Computed values

| Compound | Symmetry | Case | Theory | Remark | Result |
|---|---|---|---|---|---|
| InP | - | cadmium-for-indium substitution next to a cadmium-for-indium substitution (CdIn–CdIn), charge -1, spin 1/2, about C2v symmetry, nucleus: In with 4 P at 2.52 to 2.57 Å, 2.52 Å from the atom with the most spin, mean of 2 alike | r2SCAN on HSE06 geometries | probably depends on the cell's size | net spin on the atom (in its Voronoi cell) -0.003 electrons |
| GaN | - | iron-for-gallium substitution next to a germanium-for-gallium substitution (FeGa–GeGa), charge +1, spin 5/2, about Cs symmetry, nucleus: Fe with 4 N at 1.95 to 2.01 Å, part of the defect and with the most spin | HSE | - | net spin on the atom (in its Voronoi cell) 4.139 electrons; net s spin on the atom (in its PAW sphere) 0.018 electrons; net p spin on the atom (in its PAW sphere) 0.091 electrons; net d spin on the atom (in its PAW sphere) 3.937 electrons |
| m-HfO$_{2}$ | - | carbon-for-oxygen substitution next to a calcium-for-hafnium substitution (CO–CaHf), charge 0, spin 1, on the O site with 3 Hf at a mean 2.08 Å, about C1 symmetry, nucleus: Hf with 6 O at 2.02 to 2.28 Å and 1 C at 2.51 Å, 2.51 Å from the atom with the most spin | r2SCAN on HSE06 geometries | - | net spin on the atom (in its Voronoi cell) 0.077 electrons |
| GaP | - | mercury-for-gallium substitution (HgGa), charge 0, spin 1/2, about Cs symmetry, nucleus: Ga with 4 P at 2.33 to 2.37 Å, 2.33 Å from the atom with the most spin | r2SCAN on HSE06 geometries | probably depends on the cell's size; sensitive to the k-mesh | net spin on the atom (in its Voronoi cell) 0.000 electrons |
| 4H-SiC | - | magnesium-for-silicon substitution next to a scandium-for-silicon substitution (MgSi–ScSi), 4H polytype, charge +1, spin 2, on the hexagonal site of Si and the quasi-cubic site of Si, about Cs symmetry, nucleus: C with 3 Si at 1.85 to 1.87 Å and 1 Mg at 2.12 Å, 5.84 Å from the atom with the most spin, mean of 2 alike | r2SCAN on HSE06 geometries | the ground state is unsure | net spin on the atom (in its Voronoi cell) 0.458 electrons |
| low quartz (SiO$_{2}$) | - | magnesium-for-silicon substitution next to a lithium interstitial defect (Mg$_\text{Si}$–Li$_\text{i}$), charge 0, spin 1/2, about C1 symmetry, nucleus: Si with 4 O at 1.60 to 1.63 Å, 3.73 Å from the atom with the most spin | DD-PBE0 on HSE06 geometries | - | net spin on the atom (in its Voronoi cell) 0.000 electrons |
| Si | - | substitutional gold dopant next to a manganese interstitial defect (Au$_\text{Si}$–Mn$_\text{i}$), charge -1, spin 5/2, about C3v symmetry, nucleus: Si with 4 Si at 2.32 to 2.36 Å, 4.82 Å from the atom with the most spin, mean of 3 alike | DD-PBE0 on HSE06 geometries | sensitive to the k-mesh | net spin on the atom (in its Voronoi cell) 0.043 electrons |
| Si2N2O | Cmc21 | C on N's site next to P on Si's site, charge +1, spin 1/2, about C1 symmetry, nucleus: Si with 1 O at 1.62 Å, 2 N at 1.71 to 1.72 Å and 1 C at 1.83 Å, 1.83 Å from the atom with the most spin, mean of 2 alike | HSE | - | net spin on the atom (in its Voronoi cell) 0.008 electrons; net s spin on the atom (in its PAW sphere) -0.004 electrons; net p spin on the atom (in its PAW sphere) -0.007 electrons; net d spin on the atom (in its PAW sphere) 0.006 electrons |